DFT results

AsH3 adsorbed at the bare (-111) face of monoclinic HfO2, undissociated, 0.76 molecules/nm²
functional: r2SCAN+rVV10
closest bonding distance of adsorbate As to surface Hf: 2.97 angstrom
largest Δd(As-H) on adsorption: -0.014 angstrom